{"compound": "Zr₃AlC₂ MAX phase", "method": "DFT-PBE", "formation energy [eV/atom]": -0.82}